DFT results

Q: What does r2SCAN + Landauer transport give for Co at a (11-24)[1-100] STGB in hcp Ru (substitutional at Ru site, 3.1 solute atoms/nm²) (remark: this method missed its lab check on pure metals' clean boundaries; the functionals differ widely on the added resistance; what a magnetic solute adds depends strongly on the functional; the functionals differ on the solute's moment; may not be converged)?
A: The specific resistance of one spin channel alone (spin up) is 1.62 fΩ m² and the specific resistance of one spin channel alone (spin down) is 1.57 fΩ m².

Task: estimate the r2SCAN + Landauer transport result for the bcc Mo(110) / about 7 Å of melt-quenched MoO2 / fcc Cu(111) junction (the lowest in energy of 3 small samples, listed from the bottom up, matched at 11:14 surface cells, strained by up to 1.7%, each crystal's close-packed rows turned from the last one's by 4°) (remark: this method missed its lab check on sharp joins of pure metals; a learned potential made the glass; the film has reacted with the leads).
Answer: specific resistance of one spin channel alone (spin up) 12.3 fΩ m² and specific resistance of one spin channel alone (spin down) 20.9 fΩ m²

Task: estimate the LDA + Landauer transport result for the Σ7 (321) twin boundary in B20 CoSi (remark: the same calculation in r2SCAN missed its lab check on pure metals' clean boundaries; sensitive to the cell, as the crystal has few channels; its magnetic state is unsure).
Answer: specific resistance of one spin channel alone (spin up) 60.1 fΩ m² and specific resistance of one spin channel alone (spin down) 60.1 fΩ m²

Task: estimate the PBEsol + Landauer transport result for Mn at the Σ11 (113)[1-10] symmetric tilt grain boundary in fcc Cu (substitutional at Cu site, 3.14 solute atoms/nm²) (remark: the same calculation in r2SCAN missed its lab check on pure metals' clean boundaries; what a magnetic solute adds depends strongly on the functional; may not be converged).
Answer: specific resistance of one spin channel alone (spin up) 0.166 fΩ m² and specific resistance of one spin channel alone (spin down) 0.827 fΩ m²

Task: estimate the LDA + Landauer transport result for the fcc Cu(111) / 1 atomic plane of hcp Ti(0001) / fcc Cu(111) junction (written from the bottom layer up, lattice-matched with 4:3:4 surface cells, strains up to 0.4%, close-packed rows misoriented by 30° at the lower interface and 30° at the upper, upper lead a twin of the lower) (remark: the same calculation in r2SCAN missed its lab check on sharp joins of pure metals; an idealized interface; a layer is distorted or partly rebuilt; its magnetic state is unsure).
Answer: specific resistance of one spin channel alone (spin up) 1.90 fΩ m² and specific resistance of one spin channel alone (spin down) 1.90 fΩ m²

Task: estimate the PBEsol + Landauer transport result for the Os<sub>2</sub>Al<sub>3</sub>-type Ru<sub>2</sub>Al<sub>3</sub>(110) / O (8 atoms/nm²) / Os<sub>2</sub>Al<sub>3</sub>-type Ru<sub>2</sub>Al<sub>3</sub>(110) stack (sequence from the lowest layer up, close-packed atomic rows parallel to each other) (remark: the same calculation in r2SCAN missed its lab check on sharp joins of pure metals; an idealized interface; its magnetic state is unsure; a lower structure may exist).
Answer: specific resistance of one spin channel alone (spin up) 12.1 fΩ m² and specific resistance of one spin channel alone (spin down) 12.1 fΩ m²

Q: What does PBEsol + Landauer transport give for the Σ75 (7-51)[11-2] symmetric tilt grain boundary in CsCl-type RuAl (remark: the same calculation in r2SCAN missed its lab check on pure metals' clean boundaries; its magnetic state is unsure)?
A: The specific resistance of one spin channel alone (spin up) is 2.00 fΩ m² and the specific resistance of one spin channel alone (spin down) is 2.00 fΩ m².

Task: estimate the r2SCAN + Landauer transport result for the L10 TiAl(101) / 4 atomic planes of hcp Ru(0001) / L10 TiAl(101) junction (aligned leads, parallel close-packed directions, layers given bottom to top with 2, 4 and 2 surface cells, strained no more than 2.7%) (remark: this method missed its lab check on sharp joins of pure metals; an idealized interface; may not be converged; its magnetic state is unsure).
Answer: specific resistance of one spin channel alone (spin up) 3.44 fΩ m² and specific resistance of one spin channel alone (spin down) 3.71 fΩ m²

Task: estimate the LDA + Landauer transport result for the bcc Mo(110) / 9 atomic planes of O-terminated monoclinic MoO2(010) / bcc Mo(110) junction (stack listed bottom to top, 12:3:12 surface unit cells, maximum strain 2.8%, twist between close-packed rows of successive crystals 12° then 12°) (remark: the same calculation in r2SCAN missed its lab check on sharp joins of pure metals; an idealized interface; a layer is distorted or partly rebuilt; its magnetic state is unsure; a lower structure may exist).
Answer: specific resistance of one spin channel alone (spin up) 7.14 fΩ m² and specific resistance of one spin channel alone (spin down) 7.14 fΩ m²

Q: What does LDA + Landauer transport give for Ni segregated at the fcc Rh Σ5 (210)[001] symmetric tilt GB (substitutional at Rh site, 6.19 solute atoms/nm²) (remark: the same calculation in r2SCAN missed its lab check on pure metals' clean boundaries; the solute changed the boundary's structure; what a magnetic solute adds depends strongly on the functional; the functionals differ on the solute's moment; may not be converged; its magnetic state is unsure)?
A: The specific resistance of one spin channel alone (spin up) is 0.807 fΩ m² and the specific resistance of one spin channel alone (spin down) is 0.807 fΩ m².

Q: What does r2SCAN + Landauer transport give for the CsCl-type NiAl Σ3 (112)[1-10] symmetric tilt boundary with Co replacing Ni (areal solute density 2.49 atoms/nm²) (remark: this method missed its lab check on pure metals' clean boundaries; the solute hardly binds there; the solute's site lies off the boundary plane; what a magnetic solute adds depends strongly on the functional; the functionals differ on the solute's moment; may not be converged)?
A: The specific resistance of one spin channel alone (spin up) is 0.588 fΩ m² and the specific resistance of one spin channel alone (spin down) is 1.14 fΩ m².

Q: What does r2SCAN + Landauer transport give for the bcc Mo(110) / about 10 Å of melt-quenched TiN / bcc Mo(110) junction (the lowest in energy of 3 small samples, listed from the bottom up, close-packed rows parallel) (remark: this method missed its lab check on sharp joins of pure metals; a learned potential made the glass; the film has reacted with the leads)?
A: The specific resistance of one spin channel alone (spin up) is 8.16 fΩ m² and the specific resistance of one spin channel alone (spin down) is 8.23 fΩ m².

Q: What does r2SCAN + Landauer transport give for the θ-CuAl<sub>2</sub> (112)[1-10] symmetric tilt grain boundary with Mn replacing Cu (areal solute density 1.21 atoms/nm²) (remark: this method missed its lab check on pure metals' clean boundaries; may include another fault beside the boundary; a lower structure may exist; the functionals differ widely on the added resistance; what a magnetic solute adds depends strongly on the functional; the functionals differ on the solute's moment; may not be converged)?
A: The specific resistance of one spin channel alone (spin up) is 1.28 fΩ m² and the specific resistance of one spin channel alone (spin down) is 1.65 fΩ m².

Q: What does LDA + Landauer transport give for Mn impurity at the bcc Mo Σ5 (310)[001] symmetric tilt GB (substitutional at Mo site, 1.27 solute atoms/nm²) (remark: the same calculation in r2SCAN missed its lab check on pure metals' clean boundaries; the functionals differ widely on the added resistance; what a magnetic solute adds depends strongly on the functional; the functionals differ on the solute's moment; may not be converged)?
A: The specific resistance of one spin channel alone (spin up) is 1.40 fΩ m² and the specific resistance of one spin channel alone (spin down) is 1.26 fΩ m².

Task: estimate the LDA + Landauer transport result for substitutional Mn on Ti sites at the (011) twin boundary in C54 TiSi<sub>2</sub> (areal solute density 3.53 atoms/nm², lattice parameters ordered a < b < c) (remark: the same calculation in r2SCAN missed its lab check on pure metals' clean boundaries; the solute hardly binds there; the solute's site lies off the boundary plane; what a magnetic solute adds depends strongly on the functional; the functionals differ on the solute's moment; may not be converged; its magnetic state is unsure).
Answer: specific resistance of one spin channel alone (spin up) 4.32 fΩ m² and specific resistance of one spin channel alone (spin down) 4.32 fΩ m²

Task: estimate the LDA + Landauer transport result for Mn substituting for Al at the Σ5 (310)[001] symmetric tilt grain boundary in L12 Al<sub>3</sub>Sc (areal solute density 0.95 atoms/nm²) (remark: the same calculation in r2SCAN missed its lab check on pure metals' clean boundaries; what a magnetic solute adds depends strongly on the functional; may not be converged).
Answer: specific resistance of one spin channel alone (spin up) 3.64 fΩ m² and specific resistance of one spin channel alone (spin down) 3.76 fΩ m²